Calculated properties

crystal	space group	case	functional	result
MgCd3S2Te2	Pmm2	+0.8% biaxial strain in the (100) plane	r2SCAN	longest center-to-vertex distance in the Mg coordination polyhedron 2.770 Å; perpendicular strain ε⊥ along the (100) normal -0.760 %
CdTiMg2	P4/mmm	-	PBEsol	elastic constant C13 54.75 GPa; elastic constant C33 98.35 GPa; elastic constant C44 59.89 GPa; Poisson's ratio (Voigt–Reuss–Hill average) 0.335